When the band of the Ge-H stretch of GeH bonded to three Si (one mode per cell) at the reacting site before the step Cl* + H* → HCl(g) (at two bonded surface atoms (Si-Cl and Ge-H)) on Si(110) covered with hydrogen except at the reacting site (1.3 nm² cell) is calculated with r2SCAN+rVV10, the average bond length for the stretching mode is 1.540 Å and the bond-projected interatomic force constant in Cartesian coordinates is 14.9 eV/Å².
We ran rev-vdW-DF2 on the band of the O-H stretch of weakly hydrogen-bonded OH bonded to Si (one mode per cell) at the reacting site after the step O-H* + SiMe3Cl → O-SiMe3* + HCl on amorphous SiO2 with a surface OH density of 4.1 nm⁻² (1.5 nm² cell) (remark: one small patch, and a learned potential made the glass; the product may have lower forms) and found that its average bond length for the stretching mode is 0.973 Å.